crystal & space group & case & functional & remark & result \\
\hline
amorphous Ga-Zn-O (Ga:Zn = 1:5) containing one interstitial O2 molecule & - & site beside a cavity, triplet O2 when q = 0, metal-bonded through only one O, O–Zn bond length 2.47 Å & HSE06 hybrid DFT & a learned potential made the glass; not checked against measurements, and a related check on crystals missed; one site in one model & (0/1−) defect level below the bottom of the conduction band 0.96 eV \\
tetragonal HfO2 & - & B_O, under the most favourable growth conditions for the dopant, Δμ_B = -1.56 eV and Δμ_O = -5.59 eV relative to the elemental phases & r²SCAN with HSE06 band edges & an unsure finite-size correction; not checked against measurements & formation energy in the +5 charge state with the Fermi level at the valence band maximum -17.98 eV; formation energy (EF = Eg/2) -2.07 eV \\
gas-phase dissociation C3F8 → i-C3F7 + F & - & parent molecule: octafluoropropane & ωB97M-V//ωB97X-D3(BJ) & not checked against measurements & D_0 5.00 eV \\
a 5-layer stack of WS2 in AbA BcB AbA CaC AbA stacking & - & sites lettered from the bottom, anions in capitals & HSE06 on r²SCAN+rVV10 geometries & not checked against measurements & calculated E_gap 1.66 eV \\
H-terminated Si(111) (one H per surface Si atom) & - & etch step (*Si)SiH2(OH) + H(g) → *Si• + SiH3(OH)(g) (H• breaking the last Si-Si back bond), 1.15 nm² supercell & r²SCAN+rVV10 & - & change in perpendicular dipole moment per cell from the starting surface to the end of the step (positive towards the vacuum, any evolved gas removed) 0.11 e Å \\
Si2 Ti1 & Fddd & zinc diffusing interstitially, axes labelled in order of increasing length, a to c & r2SCAN meta-GGA & - & magnetic moment of Zn at the transition state 0.0 μB; relaxation volume at the saddle point 20.4 Å3; minimum Zn-Si distance at the transition state 2.21 Å; minimum Zn-Ti distance at the transition state 2.48 Å \\
F in place of one Si atom 3.5 Å below the Ni-terminated δ-Ni2Si(100) surface & - & axes b < a < c & BEEF-vdW on rescaled rev-vdW-DF2 geometries & the same calculation in rev-vdW-DF2 missed its lab check on pure metals; the clean slab may be magnetic & incorporation energy of F in place of Si (F supplied by gaseous HF minus ½ H2, displaced atom going to crystalline Si) 3.84 eV \\
clean Mo(110) & - & Cl atom (bonded to 3 Mo of the surface; one of 3 alike) of the adsorbed product of the step TiCl2* → TiCl* + Cl* (earlier: TiCl4 dissociates at its bond to Cl, then the fragment gives Cl to the face), adsorbed at an areal density of 0.89/nm² & r²SCAN ΔSCF on r²SCAN+rVV10 geometries & not checked against measurements; the product may have lower forms & Cl 2p3/2 BE shift (after adding the work function of the surface without adsorbates, reference: Cl attached to Ti in TiCl4 vapor) -2.04 eV; ΔBE_initial(Cl 2p3/2) vs. Cl bonded to Ti in TiCl4(g), with Φ of the adsorbate-free surface added 0.60 eV; final-state component ΔE_final of the Cl 2p3/2 shift from Cl bonded to Ti in TiCl4 gas, after addition of the work function of the surface without adsorbate -2.64 eV \\
Ga-substituted wurtzite Al0.75Sc0.25N (8.33% cation-site substitution) & - & (0001)-oriented film at +2% epitaxial strain, biaxial, one Al32Sc12Ga4N48 special quasirandom structure, uniform switching through the hexagonal layered (h-BN-type) phase & r2SCAN meta-GGA & not checked against measurements & ferroelectric switching barrier 190.5 meV per formula unit; E_reversed − E_initial (dopants fixed in place) 4.7 meV per formula unit \\
4H-SiC & P6_3mc & Al_Si-C_i, 4H polytype, charge 0, spin 1/2, on the quasi-cubic site of Si, about Cs symmetry, nucleus: Si with 4 C at 1.80 to 1.86 Å, 1.8 Å from the atom with the most spin, mean of 2 alike & HSE06 hybrid DFT & the isotropic part lacks core polarization & ²⁹Si principal hyperfine coupling constant (smallest in magnitude) -75.3 MHz; ²⁹Si principal hyperfine coupling constant (intermediate in magnitude) -76.0 MHz; ²⁹Si A-tensor eigenvalue of greatest magnitude -111 MHz \\
an isolated pair of neutral Br and I atoms & - & lowest electronic state found & scalar-relativistic r²SCAN & - & ε_HOMO(R = 1.3 Å) -4.54 eV; ε_HOMO(R = 1.4 Å) -4.69 eV; ε_HOMO(R = 1.5 Å) -4.87 eV; ε_HOMO(R = 1.6 Å) -5.07 eV; ε_HOMO(R = 1.8 Å) -5.51 eV; ε_HOMO(R = 2 Å) -5.95 eV \\
C2H2 + O → CHC + OH reaction with all species adsorbed on Ru(10-15) & - & - & rev-vdW-DF2 & this method missed its lab check & reaction barrier referenced to the separately adsorbed reactants 1.55 eV \\